Calculated properties

Within r2SCAN, rhombohedral TaNiSi (#166) is found to have a mean density of states in a window of roughly ±0.2 eV centred on EF of 0.518 states/eV per atom.
A 2D slab of monoclinic Nb2WS6 (#12) (2-layer stack) was studied in r²SCAN+rVV10+SOC (remark: doubtful), where its mean density of states in a window of roughly ±0.2 eV centred on EF equals 0.311 states/eV per atom.
Within HSE06, FeCo5Ni2 (I4/mmm) is found to have a mean density of states in a window of roughly ±0.2 eV centred on EF of 0.303 states/eV per atom, a spin polarization ratio near the Fermi energy of -33.33 % and a max. atomic spin moment ms of 3.244 μB.
Within r2SCAN, the (010) surface of LaYCo2 (Amm2) (4.0 Å film) (remark: doubtful) is found to have a mean density of states in a window of roughly ±0.2 eV centred on EF of 0.674 states/eV per atom.
The (100) surface of TiMo8 (C2/m) (12.0 Å film) was studied in r²SCAN+SOC, where its mean density of states in a window of roughly ±0.2 eV centred on EF equals 0.592 states/eV per atom.
The (010) surface plane of triclinic Ag8Cu (#2) (9.7 Å thick film) was studied in HSE06 (remark: doubtful), where its mean density of states in a window of roughly ±0.2 eV centred on EF equals 0.278 states/eV per atom.
The (110) surface of CrIr5 (Amm2) (6.9 Å film) was studied in r2SCAN (remark: doubtful), where its mean density of states in a window of roughly ±0.2 eV centred on EF equals 1.080 states/eV per atom, its spin polarization ratio near the Fermi energy equals 4.76 % and its max. atomic spin moment ms equals 3.168 μB.
The (101) surface plane of tetragonal Sr2Pd (#140) (7.6 Å thick film) was studied in r2SCAN (remark: doubtful: the cell's symmetry or starting geometry may have kept it from a lower structure), where its mean density of states in a window of roughly ±0.2 eV centred on EF equals 0.674 states/eV per atom.
The (010) surface plane of orthorhombic TiW (#67) (6.8 Å thick film) was studied in PBEsol, where its mean density of states in a window of roughly ±0.2 eV centred on EF equals 1.564 states/eV per atom.
The (111) surface of Cs2WBr6 (Fm-3m) (6.1 Å film) was studied in BEEF-vdW, where its mean density of states in a window of roughly ±0.2 eV centred on EF equals 1.570 states/eV per atom.
The (010) surface plane of monoclinic CaZr5N6 (#12) (14.6 Å thick film) was studied in BEEF-vdW, where its mean density of states in a window of roughly ±0.2 eV centred on EF equals 0.352 states/eV per atom.
Within PBEsol, the (010) surface plane of monoclinic TiAlNb2C4 (#12) (6.2 Å thick film) is found to have a mean density of states in a window of roughly ±0.2 eV centred on EF of 0.383 states/eV per atom.
The (10-11) surface plane of trigonal AuAg (#164) (9.6 Å thick film) was studied in HSE06, where its mean density of states in a window of roughly ±0.2 eV centred on EF equals 0.270 states/eV per atom.
monoclinic Rh4NiZn (#12) was studied in PBEsol, where its mean density of states in a window of roughly ±0.2 eV centred on EF equals 1.441 states/eV per atom, its GH equals 106.6 GPa, its E_VRH equals 279.8 GPa, its Hill-averaged Poisson ratio equals 0.313, its longitudinal wave velocity of the polycrystalline aggregate equals 5.847 km/s and its isotropic aggregate VS equals 3.053 km/s.
HfNi8 (I4/mmm) was studied in rev-vdW-DF2, where its mean density of states in a window of roughly ±0.2 eV centred on EF equals 1.340 states/eV per atom, its spin polarization ratio near the Fermi energy equals -40.16 % and its max. atomic spin moment ms equals 0.259 μB.
The (11-20) surface plane of rhombohedral Mg4Ag3Sn (#166) (4.7 Å thick film) was studied in r2SCAN, where its mean density of states in a window of roughly ±0.2 eV centred on EF equals 0.321 states/eV per atom.